We ran DFT (PBE) on CaRhBeSi2 [P4/nmm] and found that its theoretical density is 4.26 g cm⁻³, its E_compound − E_competing phases is 83 meV atom⁻¹, its E_coh per atom is 4.63 eV per atom and its D(EF) is 0.38 per eV per atom.

We ran r2SCAN meta-GGA on Li2OsPt [P-6m2] and found that its net magnetic moment μ is 0.00 μB/atom.

We ran a switching path (energies and Berry phases in r2SCAN) on Rb2ZrTe2Se [Cmc21] and found that its theoretical polarization switching field is 7.3 MV/cm.

We ran r2SCAN meta-GGA on HfMoRh2Ge2 [P21/m] and found that its formation enthalpy is -0.64 eV per atom.

When Ni4Ga3Si [R3] is calculated with r2SCAN meta-GGA, the theoretical density is 8.22 g cm⁻³, the E_compound − E_competing phases is 36 meV atom⁻¹, the E_coh per atom is 4.40 eV per atom and the D(EF) is 0.24 per eV per atom.

We ran r2SCAN+rVV10 on TaCoSi [P-62m] and found that its theoretical density is 11.33 g cm⁻³, its E_compound − E_competing phases is 117 meV atom⁻¹, its E_coh per atom is 6.62 eV per atom and its D(EF) is 0.39 per eV per atom.

When ZrPtGa [P-62m] is calculated with r2SCAN meta-GGA, the atomic volume is 17.6 A^3/atom.

We ran r2SCAN+rVV10 on KTaSiS5 [P1] and found that its atomic volume is 23.4 A^3/atom.